Task: estimate the r²SCAN result for O incorporated on the N sublattice neighboring interstitial H (O_N–Hᵢ) in gallium nitride.
Answer: metastable transition level above valence band (+2/+1) 2.28 eV and metastable transition level above valence band (+1/0) 0.68 eV